Calculated properties

HSE06 on r2SCAN geometries predicts that InAs (F-43m) with Sn on 6.25% of the As sites (1.1×10²¹ cm⁻³) (periodic array of neutral dopants, at the undoped r2SCAN+rVV10 lattice, no spin-orbit coupling) (remark: not checked against measurements) has a shift on doping of the lowest level into which the valence band edge splits of -0.617 eV, a spectral weight of the lowest level into which the valence band edge splits of 17 %, a shift on doping of the second-lowest level into which the valence band edge splits of 0.318 eV and a spectral weight of the second-lowest level into which the valence band edge splits of 81 %.
r2SCAN+rVV10//rev-vdW-DF2 gives the reaction Ir(C2H4)2(acac)* → Ir(C2H4)2* + acac* on Ir(111) precovered with 5.0 C2H5 per nm² (1.61 nm² cell, acac: acetylacetonate) (remark: the same calculation in rev-vdW-DF2 missed its lab check on clean surfaces' barriers; the barrier may be too high, as the path starts above the reactants' lowest state; DFT didn't follow the whole path) an activation barrier from the adsorbed reactant of 2.55 eV and an energy of the transition state relative to the gas-phase reactant of 1.65 eV.
r2SCAN+rVV10 predicts that polar orthorhombic ZrO2 (space group 29) with cation-site La at 6.25% and compensating O vacancies on 1.56% of the O sublattice ((001) epitaxial film, biaxial strain of 0%, alloy modelled by one Zr30La2O63 SQS, spatially uniform switching where the spacer layers turn polar and the polar layers turn into spacers) (remark: not checked against measurements) has a switching barrier of 32.4 meV per formula unit, an energy of the reversed state relative to the start, with the dopants left in place of 25.4 meV per formula unit and a spontaneous polarization (half the charge switched along c) of 38.1 μC/cm².
r2SCAN with HSE06 band edges predicts that interstitial Ar in rhombohedral perovskite lanthanum aluminum oxide (atoms exchanged with reservoirs of the pure elements) (remark: a lower state may be missing; not checked against measurements) has a formation energy with Fermi level in mid gap of 10.67 eV and a most stable charge with Fermi level in mid gap of 0.00 e.
HISS gives an In vacancy near the interface of Al2O3 on In-terminated InP(001) (0.2 Å into the InP from interface 1, the upper cation-terminated (001) face of InP against Al2O3, at a site bonded to 3 O + 2 P, Fermi level at the VBM of InP, against tetragonal In) (remark: one site in one model; includes a wider rearrangement of the stack; not converged with the cell's size; a hybrid's energy for a metal is a doubtful reference; not checked against measurements) a formation energy (charge -1) of 6.45 eV.
r2SCAN+rVV10 predicts that C/1H-WS2 (one C atom, pristine free-standing monolayer) (remark: r2SCAN+rVV10 missed the one such barrier measured; the top is a crossing of two spin states, not a saddle) has an energy relative to the free atom (at the transition state for passing through) of -0.78 eV.
r2SCAN+rVV10 predicts that a surface O atom (bonded to H and Si, and to Ti of the adsorbate; donating an H bond to O; 0.1 Å above the adsorbate-free surface's top heavy atom; one of 2 alike) beside intact adsorbed TiF4 on OH-terminated α-quartz SiO2(0001) with 9.7 OH nm⁻² as geminal silanols (coverage = 0.70/nm2) has a bond length O-H of 0.98 Å, a bond length O-Si of 1.65 Å, a bond length O-Ti (to the adsorbate) of 2.22 Å and a hydrogen-bond length from H to its acceptor (donated to O) of 1.94 Å.
rev-vdW-DF2//r2SCAN+rVV10 predicts that the reaction Zr(CH3)4* → Zr vacancy + Zr(CH3)4(g) at a top Zr atom (originally bonded to 6 F) on a-ZrF4 (1.39 nm² surface cell) (remark: not checked against measurements; one site of one small amorphous model) has a desorption energy of the etch product of 0.97 eV.
HSE06 on r2SCAN geometries gives an O atom (bonded to 2 In and 1 Zn; 1.50 Å from the defect) at interstitial H (charge +1; as a hydroxyl; nearest metals In at 2.4 Å, Zn at 2.5 Å, In at 2.6 Å, In at 2.7 Å and In at 3.0 Å) in non-crystalline In–Ga–Zn oxide with [In]:[Ga]:[Zn] = 5:1:6 (remark: such values missed their lab check; a learned potential made the glass) a quadrupole coupling C_Q of ¹⁷O of 2.50 MHz.
r2SCAN+rVV10 predicts that the etch step HF(g) → F (on 1 Zr) + H (on 1 O) (HF splitting its H-F bond, starting over Zr and O) on hydroxylated monoclinic ZrO2(001), with 7.5 bridging OH per nm² (1.07 nm² cell) (remark: not checked against measurements; no saddle was found; the barrier from the intact adsorbed state is unknown) has an activation barrier (from the start of the path) of 0.00 eV.
HSE gives an interstitial of N within the atomic layer of free-standing single-layer InSe (remark: such sites, shapes and spins missed their lab check) a net spin moment (charge +1) of 0.0 μB, a distance from the N atom to its nearest neighbour, Se (charge +1) of 1.87 Å, a Bader charge of the N atom (charge +1) of -1.37 e, a net spin moment (charge 0) of 1 μB, a distance from the N atom to its nearest neighbour, In (charge 0) of 2.08 Å and a Bader charge of the N atom (charge 0) of -1.10 e.
rev-vdW-DF2 predicts that monolayer MoS2 on a polar monolayer of CuGaP2Se6 (2×2 on 1×1 cells, the polar layer strained to fit, the polar layer's dipole away from MoS2, which lies on its side without the Cu) (remark: not checked against measurements; sensitive to the choice of valence shells) has an interlayer binding energy of 17.56 meV/Å² and an interlayer spacing between the facing atomic planes of 3.340 Å.
r2SCAN+rVV10 predicts that the reaction Ni(tfac)* → Ni(tfac)(g) (tfac = trifluoroacetylacetonate) at the added Ni atom (originally bonded to 3 Ni) on (111) surface of nickel with one adatom (1.30 nm² surface cell) (remark: not checked against measurements) has a desorption energy of the etch product of 3.31 eV.
r²SCAN gives a Hf vacancy paired with Hf-site Ta in hafnium zirconate (HfZrO4) in Pc (polar orthorhombic phase, Hf and Zr in alternate (001) planes, charge -1, atom: O with 1 O at 1.48 Å and 1 Zr at 2.14 Å, 1.7 Å from the defect) a Bader charge of O (ground state) of -0.63 e and a change in the Bader charge of O (from the perfect crystal) of 0.69 e.
HISS predicts that nitrogen substituting for oxygen near the interface of amorphous HfO2 on amorphous In3GaZn2O8 (site with 3 In and 1 Zn neighbors in amorphous In3GaZn2O8, 2.6 Å away from interface 1) (remark: one site in one model; the glass itself may hold the carrier; includes a wider rearrangement of the stack; not converged with the cell's size; its depth differs with its charge; the same calculation in HSE06 missed its lab check) has a transition level above valence band of amorphous In3GaZn2O8 (+4/-1) of 2.30 eV.
HSE06-D3(BJ)//r2SCAN+rVV10 with a CCSD(T) cluster correction gives the etch step (*N)2(*NH)SiCl + HF(g) + HF(g) → (*N)2SiClF + *NH2 + HF(g) (HF breaking the Si-N back bond (to *NH), with a second HF as the proton's relay) on β-Si3N4(0001) with Cl and NH coverages of 6.0 and 6.0 nm⁻² (1.50 nm² surface cell) (remark: r2SCAN+rVV10 missed its lab check on barriers; a higher saddle may lie on the way; the path runs on past a lower adduct) an activation barrier (from the adsorbed state) of 1.92 eV, a transition-state energy (relative to the separated reactants) of 1.47 eV, a reverse barrier (from an intermediate) of 1.05 eV and an overall barrier (largest rise from any state to a later one, desorption included) of 1.96 eV.
HSE gives Be on In's site in bixbyite In2O3 in Ia-3 (charge +1, spin 1, on the In site with 6 O at a mean 2.19 Å, about C1 symmetry, nucleus: In with 6 O at 2.12 to 2.27 Å, 2.23 Å from the atom with the most spin) (remark: a lower, rearranged state exists; the isotropic part lacks core polarization) an isotropic ¹¹⁵In hyperfine coupling a of -37.0 MHz and an axial ¹¹⁵In hyperfine coupling b (A∥ = a + 2b) of -1.26 MHz.
HSE06 (relaxed in HSE06) predicts that F_O in a-InGaZnO4 (cooling rate 3 K/ps) (averaged over sites) (remark: a learned potential made the glass; not checked against measurements; a lower hop is often missed; one hop doesn't show how mobile it is) has a lowest single-hop barrier (charge +1, F moves to another place) of 1.63 eV.
HISS predicts that V_Ga near the interface of HfO2 with the (0001) face of GaN (4.2 Å into the GaN from interface 2 (N-face (000-1) GaN against HfO2), site bonded to 4 N) (remark: one site in one model; a metastable level in HSE06; the defect moves or rebonds away from this site; the same calculation in HSE06 missed its lab check) has a transition level above valence band of GaN (+2/+1) of 2.15 eV and a transition level above valence band of GaN (+1/0) of 0.88 eV.
HSE gives interstitial Rh in 4H-carborundum in P6_3mc (4H polytype, charge +2, spin 1/2, about Cs symmetry, nucleus: C with 4 Si at 1.88 to 1.99 Å and 1 Rh at 2.32 Å, 2.32 Å from the atom with the most spin) an isotropic ¹³C hyperfine coupling a of 61.6 MHz, an axial ¹³C hyperfine coupling b (A∥ = a + 2b) of 11.0 MHz, a net spin on the atom (in its Voronoi cell) of 0.113 electrons, a net s spin on the atom (in its PAW sphere) of 0.010 electrons and a net p spin on the atom (in its PAW sphere) of 0.058 electrons.
PBEsol + non-self-consistent spin-orbit coupling on rescaled r2SCAN geometries gives a free-standing 0.85 nm thick (11-20) film of Al3Ir in P63/mmc (4 atomic layers) a density of states at the Fermi level of 0.278 states/(eV atom).
r2SCAN+rVV10 gives an isolated slab with 8 metal-atom layers built from bulk ferroelectric Pca21 HfO2 in the (011) orientation (P ∥ c, 1 H2O(ads) per face, 37 Å² cell) (remark: not checked against measurements; includes the effect of the field from its faces' net charge; it may have no barrier to the lower form; only metastable) an energy above the lowest structure found for this film of 31 meV per cation.
PBE0-D3(BJ) on r2SCAN+rVV10 geometries predicts that one HF molecule in amorphous GeO2 (at one cell's lowest site, centred 2.43 Å from the nearest atom of the undisturbed glass, closest contact H to O 1.50 Å) (remark: not checked against measurements; a learned potential made the glass) has a solution energy (from the free gas, negative if bound) of -0.46 eV.
r²SCAN predicts that InN (space group P6_3mc) doped with 4.5×10²⁰ cm⁻³ of Sn replacing 1.39% of the In atoms (neutral dopants arranged periodically, fixed undoped r2SCAN cell, without spin-orbit interaction) (remark: not checked against measurements) has a number of free electrons per dopant of 1.